DFT results

| crystal | space group | case | functional | remark | result |
|---|---|---|---|---|---|
| α-PbO2-type magnesium hydride | - | -1% biaxial strain in the (001) plane | PBE | - | conduction-band effective mass 0.52 m₀ |
| Ba1 Ca2 Sn2 Sr1 | Pmn2_1 | - | PBEsol | doubtful: the gap is so narrow that the bands may be inverted | conduction-band effective mass 0.19 m₀ |
| WReS2Se2 | P-6m2 | - | PBEsol | - | electronic DOS in a window of about ±0.2 eV centered on the Fermi energy 0.485 states/eV per atom |
| K1 La1 O6 Zr2 | Amm2 | - | vdW-DF-cx | - | conduction-band effective mass 0.70 m₀ |